DFT results

Rb4GeO4 [P-1] by DFT-PBEsol -> hole eff. mass (directional harmonic avg.) 4.111 m₀